DFT results

crystal; symmetry; theory; result
LaBN; Cmcm; DFT-r2SCAN; "plasma frequency 4.31 eV; rms Fermi velocity 6.10 ×10⁵ m/s; resistivity times mean free path 16.8 ×10⁻¹⁶ Ω m²; lowest plasma frequency 2.54 eV; highest plasma frequency 5.66 eV; resistivity times mean free path along best axis 9.99 ×10⁻¹⁶ Ω m²"
LuGeTe3; P-31m; r2SCAN+rVV10; "electron density of states mass 0.97 m_e; effective density of conduction states at 300 K 2.4e+19 per cm³; distance to the next conduction band 0.67 eV; hole mass 0.47 m_e; hole density of states mass 1.2 m_e; effective density of valence states at 300 K 3.2e+19 per cm³"